DFT results

We ran LAK on r2SCAN geometries on a Zn atom (bonded to 4 O at 1.91 to 2.03 Å) in amorphous indium-zinc oxide (1:1 In:Zn) (undefected host, quenched structure no. 2) (remark: such values missed their lab check; a learned potential made the glass) and found that its quadrupole coupling C_Q of ⁶⁷Zn is -13.5 MHz.
When the elementary step CHCCHCHCHC* + * → CCHCHCHC* + CH* on Cu(111) is calculated with RPBE//rev-vdW-DF2 (remark: not checked against measurements), the reaction energy (each species adsorbed separately) is 1.27 eV.
When a free-standing (-101) slab of monoclinic (P21/c) ZrO2 with 8 cation layers (with 4 adsorbed H2O per face in a 35 Å² surface unit cell) is calculated with r2SCAN+rVV10 (remark: not checked against measurements), the effective coordination number in cation layer 1 (counted from the surface, mean of both faces) is 6.5, the effective coordination number in cation layer 2 (counted from the surface, mean of both faces) is 6.8, the effective coordination number in cation layer 3 (counted from the surface, mean of both faces) is 6.7 and the effective coordination number in cation layer 4 (counted from the surface, mean of both faces) is 6.7.
We ran harmonic transition-state theory on r2SCAN+rVV10//rev-vdW-DF2 on the reaction CH3C* → CH3* + C* on Si-terminated ZrSi2(021) (axes c < a < b) (remark: the same calculation in rev-vdW-DF2 missed its lab check on barriers) and found that its log10 of the forward rate constant in s⁻¹ (200 °C) is -3.8, its log10 of the forward rate constant in s⁻¹ (300 °C) is -0.9, its log10 of the forward rate constant in s⁻¹ (400 °C) is 1.2 and its log10 of the backward rate constant in s⁻¹ (300 °C, per site at unit coverages) is -6.2.